Calculated properties

At the DFT-r2SCAN level, CuNaS4O14 (P21/c) shows a formation energy of -1.29 eV/atom.